Calculations on interstitial H in CuMg2AlTe4 [I-42m] with the study of a defect (r2SCAN+rVV10, against HSE06's band edges) yield a defect formation energy for a midgap Fermi level, minimized over the allowed atomic chemical potentials of 1.54 eV.
With the study of a defect (r2SCAN+rVV10, against HSE06's band edges), we obtain for magnesium-site lithium in Mg₃OsI₈ [P6₃mc] a defect formation energy for a midgap Fermi level, minimized over the allowed atomic chemical potentials of -1.04 eV.
Calculations on interstitial H in BeZnPo2 [I-42d] with the study of a defect (r2SCAN, against HSE06's band edges) yield a defect formation energy for a midgap Fermi level, minimized over the allowed atomic chemical potentials of 1.84 eV.
With the study of a defect (r2SCAN, against HSE06's band edges), we obtain for hydrogen at an interstitial site in Be₄Si₃BC₃N [R3m] a defect formation energy for a midgap Fermi level, minimized over the allowed atomic chemical potentials of 2.18 eV.
With the study of a defect (r2SCAN, against HSE06's band edges), we obtain for hydrogen at an interstitial site in Y₁₂O₁₂(CN₂)₄TeSe [P2/m] a defect formation energy for a midgap Fermi level, minimized over the allowed atomic chemical potentials of 0.63 eV.
Calculations on fluorine at an interstitial site in Ge₂SiO₆ [P4₂/mnm] with the study of a defect (r2SCAN, against HSE06's band edges) yield a defect formation energy for a midgap Fermi level, minimized over the allowed atomic chemical potentials of 5.86 eV and a mid-gap formation enthalpy ΔH_f of the F interstitial (Δμ_F = 0 relative to the element) of 3.32 eV.
Calculations on chlorine-site sulfur in RbKPbSnBr₂Cl₄ [P2₁/m] with the study of a defect (r2SCAN+rVV10, against HSE06's band edges, with one trapped carrier's self-interaction removed) yield a defect formation energy for a midgap Fermi level, minimized over the allowed atomic chemical potentials of 0.41 eV.
With the study of a defect (r2SCAN, against HSE06's band edges), we obtain for interstitial H in Cu2ZnHfTe4 [I-4] a defect formation energy for a midgap Fermi level, minimized over the allowed atomic chemical potentials of 1.43 eV.
Calculations on strontium-site rubidium in Sr₃Po₂Br₂ [R3̄m] with the study of a defect (r2SCAN+rVV10, against HSE06's band edges, with one trapped carrier's self-interaction removed) yield a defect formation energy for a midgap Fermi level, minimized over the allowed atomic chemical potentials of 0.39 eV.
Calculations on interstitial F in TiGeSiO6 [P321] with the study of a defect (r2SCAN, against HSE06's band edges) yield a defect formation energy for a midgap Fermi level, minimized over the allowed atomic chemical potentials of 4.40 eV and a mid-gap formation enthalpy ΔH_f of the F interstitial (Δμ_F = 0 relative to the element) of 1.71 eV.
With the study of a defect (r2SCAN, against HSE06's band edges, with one trapped carrier's self-interaction removed), we obtain for tellurium-site antimony in tellurium trioxide [R3̄c] a defect formation energy for a midgap Fermi level, minimized over the allowed atomic chemical potentials of 1.46 eV.
Calculations on hydrogen at an interstitial site in wurtzite zinc telluride with the study of a defect (r2SCAN, against HSE06's band edges) yield a defect formation energy for a midgap Fermi level, minimized over the allowed atomic chemical potentials of 2.13 eV.
Calculations on bromine-site selenium in ordered Hf₀.₅Zr₀.₅Br₄ [P2] with the study of a defect (r2SCAN+rVV10, against HSE06's band edges) yield a defect formation energy for a midgap Fermi level, minimized over the allowed atomic chemical potentials of 1.10 eV.
With the study of a defect (r2SCAN, against HSE06's band edges), we obtain for hydrogen at an interstitial site in Be₂PoTe [Pna2₁] a defect formation energy for a midgap Fermi level, minimized over the allowed atomic chemical potentials of 1.17 eV.
With the study of a defect (r2SCAN+rVV10, against HSE06's band edges), we obtain for cadmium-site silver in CdAl₂SiP₄ [Pmn2₁] a defect formation energy for a midgap Fermi level, minimized over the allowed atomic chemical potentials of 0.38 eV.
Calculations on arsenic-site silicon in MgAlAsTe [Pca2₁] with the study of a defect (r2SCAN+rVV10, against HSE06's band edges) yield a defect formation energy for a midgap Fermi level, minimized over the allowed atomic chemical potentials of 0.93 eV.